Calculated properties

inverse spinel cobalt gallate (Imma), structure optimized with r2SCAN+U; LC-ωPBE; theoretical lowest direct bandgap 8.09 eV
Ag3CuS2 (I41/amd), on the r2SCAN structure; QSGW; theoretical lowest direct bandgap 1.26 eV [experimental value: band gap 1.05 eV (jalpaite, 298 K, direct)]